unsupported 8-cation-layer HfO2 (011) slab cleaved from the monoclinic P21/c phase, after adsorption of 3 H2O per 37 Å² on each of the two surfaces / LDA on r²SCAN+rVV10 geometries (remark: not checked against measurements; sensitive to the arrangement of H) / magnitude of the difference between its faces' vacuum levels 0.01 eV
unsupported 6-cation-layer ZrO2 (010) slab cleaved from the monoclinic P21/c phase, after adsorption of 2 HF per 27 Å² on each of the two surfaces / r²SCAN on r²SCAN+rVV10 geometries (remark: not checked against measurements; sensitive to the arrangement of H) / magnitude of the difference between its faces' vacuum levels 0.00 eV